PdSn (Pnma), (001) surface, 12.6 Å film / rev-vdW-DF2 / γ_surf: 1.1 J/m^2
MoW4 (Fmmm, no. 69), (010) surface, 6.8 Å thick / DFT (PBE) / electronic DOS in a window of about ±0.2 eV centered on the Fermi energy: 0.942 states/eV per atom
W2SSe3 (P3m1), neutral Se-on-W antisite (next to 3 S and 3 Se), 24-atom cell / DFT-LDA / calculated largest spacing between adjacent energy levels near the Fermi level: 0.419 eV / calculated E_LUMO − E_HOMO: 0.000 eV
Sr2AsH (P4/mmm, no. 123), neutral missing Sr atom, 32-atom supercell, elemental reference states / DFT (PBEsol) / formation energy E_f: 2.7 eV
BiNaSe2 (R3m, no. 160), neutral Se self-interstitial, 32-atom simulation cell / DFT (PBEsol) / maximum host-atom displacement: 0.123 Å
Y2CN3Br (Cmmm, no. 65), Ge-on-N substitution (next to 4 Y), 1 of 12 replaced / DFT (PBEsol) / total magnetic moment per cell: 1 μ_B / largest atomic spin magnetic moment: 0.316 μ_B
fluorite-type CoSi2 (Fm-3m, no. 225) / DFT (PBE) / lattice parameter a: 5.359 Å / crystal density: 4.967 g/cc / mean nearest-neighbour distance: 2.321 Å / minimum nearest-neighbour distance: 2.321 Å; vs observed: a = 5.36 Å (fluorite, 298 K), density = 4.92 g/cm³ (CaF2 type)
SnHfSr2O6 (I4/m, no. 87), (100) surface, 5.8 Å thick / DFT (PBE) / calculated smallest direct gap: 2.958 eV
ZrTi3O8 (P1), neutral O vacancy (site 8 of 8), 24-atom cell / hybrid DFT (HSE06) / calculated largest spacing between adjacent energy levels near the Fermi level: 2.792 eV / calculated E_LUMO − E_HOMO: 1.146 eV
InGaS2 (Pmn21), (100) surface, 5.7 Å film / DFT (PBEsol) / mean nearest-neighbour distance: 2.350 Å / vertical distance between the film's topmost and bottommost nuclei: 4.136 Å / minimum nearest-neighbour distance: 2.203 Å
CuPt-ordered AlGaAs2, Te-on-As substitution (next to 1 Al and 3 Ga), 1 of 14 replaced / PBE+D3(BJ) (remark: doubtful: it includes the strain energy of another functional's geometry) / ΔE_sub: 1.1 eV
AlGa5P3N3 (Cm, no. 8) / revTPSS / calculated Eg: 0.1 eV
TaTiC2 (P4/mmm), (110) surface, 4.4 Å film / DFT (PBEsol) / γ_surf: 2.1 J/m^2
PbSnSSe (R3m), (11-20) surface, 8.5 Å film / DFT (PBE) / mean nearest-neighbour distance: 2.717 Å / vertical distance between the film's topmost and bottommost nuclei: 6.649 Å / minimum nearest-neighbour distance: 2.638 Å
ScNaO2 (R-3m, no. 166), Hf-on-Sc substitution, doped with 25% hafnium and biaxially strained by +4.5% in the (0001) plane / DFT (PBEsol) / lattice parameter a: 3.292 Å / c: 16.02 Å / average bond length at the dopant site (6 nearest neighbors): 2.146 Å / ΔV/V (per-atom volumes): 0.832 %
Si5Ge3 (P-43m, no. 215) / PBEsol0 / calculated Eg: 1.6 eV